Simulation summary

A Ti atom (in C2H7O3Ti; bonded to 3 O, and to 2 O of the surface) of the adsorbed product of the step O-Ti(OMe)3* + H2O → O-Ti(OH)(OMe)2* + MeOH (earlier: Ti(OMe)4 monomer binds at O-H and loses OMe as MeOH) on hydroxylated anatase TiO2(001), with 4.7 terminal OH per nm² (coverage 0.78 per nm²) was studied in HSE06 ΔSCF on r2SCAN+rVV10 geometries (remark: its lab check passed, but had no case like this; the real surface's full reconstruction is left out; its calibration, in a metal, may not carry over; the product may have lower forms; less sure for a transition metal in a compound), where its E_B(Ti 2p3/2) (adsorbate-free surface E_vac = 0, calibrated to one experimental line) equals 463.30 eV.

polar orthorhombic (Pca21) Hf0.5Zr0.5O2 with Se on 3.12% of the anion sites (stress-free, one quasi-random Hf16Zr16O62Se2 cell, uniform polarization reversal through the tetragonal structure) was studied in r2SCAN+rVV10 (remark: the tetragonal structure is distorted), where its mean anion shift relative to the cation sublattice equals 0.679 angstrom and its anion effective charge Z_eff averaged over its displacement equals -1.95 e.

AlN in the NaCl (B1) structure containing 8.33% lithium and 16.7% hafnium on the metal sites (stress-free, one quasi-random Al36Hf8Li4N48 cell) was studied in GGA-PBEsol (remark: the same calculation in r2SCAN+rVV10 missed its lab check), where its energy relative to the wurtzite phase equals 73.0 meV per formula unit.

wurtzite ZnO containing 25 at.% calcium relative to total cations ((0001) film at +3% biaxial strain, one quasi-random Zn36Ca12O48 cell) was studied in DFT-LDA (remark: not checked against measurements), where its a-axis length equals 3.423 angstrom and its cell length c equals 4.932 angstrom.

Within r2SCAN meta-GGA, a freestanding 2.95 nm (001) film of NbAs [No. 109] (20 atomic layers, unlike faces with the top one Nb-terminated) (remark: magnetic here, unlike the bulk, perhaps spuriously) is found to have a largest local magnetic moment on any atom of 1.23 μB, a minimum local magnetic moment (negative if antiparallel to the largest) of -0.05 μB and a sum of local magnetic moments per 20-atom cell of 1.25 μB.

Within r2SCAN ΔSCF, an O atom (neighbours Ga at 1.85 Å (which has 4 O), Ga at 1.92 Å (4 O), In at 2.10 Å (6 O); 2.37 Å from the defect) at interstitial H (charge -1; as H on metal; nearest metals Ga at 1.7 Å, Zn at 1.8 Å, Zn at 2.3 Å, Ga at 2.4 Å and Ga at 3.5 Å) in amorphous multicomponent oxide with In, Ga and Zn cations in a mole ratio of 1:1:2 (remark: not checked against measurements; a learned potential made the glass; usually not the lowest form at this charge; without the cell's charged background, about 0.2 eV higher per unit of positive charge) is found to have an O 1s XPS binding energy shift vs. the mean over O atoms in the defect-free film of -0.16 eV.

the reaction Hf(NH)F* + H* → Hf(NH)* + HF* on the Hf/N-terminated HfN(100) surface was studied in harmonic transition-state theory on r2SCAN+rVV10//rev-vdW-DF2 (remark: the same calculation in rev-vdW-DF2 missed its lab check on barriers; freeing the products takes more than this barrier; the path's real top is probably higher; a lower minimum lies just before the saddle; only an estimate, as no saddle converged; a reactant or product has no intact minimum), where its log10 of the forward rate constant in s⁻¹ at 200 °C, per site at unit coverages equals -20.9, its log10 of the forward rate constant in s⁻¹ at 300 °C, per site at unit coverages equals -14.9 and its log10 of the forward rate constant in s⁻¹ at 400 °C, per site at unit coverages equals -10.7.

Within rev-vdW-DF2, the dissociation of adsorbed MoCl5 into adsorbed MoCl4 and Cl on Al-precovered Mo(110) (14.3 Al atoms per nm²) (1.12 nm² cell) (remark: this method missed its lab check on clean surfaces' barriers; the clean surface's value is doubtful) is found to have a coverage-induced shift of the transition-state energy from its clean-surface value, both relative to the gas phase of 2.14 eV.